Calculated properties

CaSnZn (space group P6_3mc, no. 186), (10-10) surface, 16.0 Å thick film / PET-OMAD-S (machine-learned potential) / surface energy: 1.21 J/m²
Ag2Ba2Sn, (010)-oriented slab, around 13 Å in thickness, indices relative to the ordered structure's axes / PBEsol / lattice constant a: 9.022 Å / lattice constant b: 12.15 Å / mean distance to the nearest neighbour: 3.018 Å / height between the outermost atoms: 11.27 Å
AlC2HfTa2 (space group P6_3/mmc, no. 194) / r²SCAN / energy of formation: -0.80 eV per atom
AlKS2 (space group C2/c, no. 15), (001) surface, 5.1 Å thick film / HSE06 (remark: doubtful: the cells may differ in a second way, such as a distortion that only some of them made, so their differences needn't come from the stated change) / calculated smallest direct gap: 3.827 eV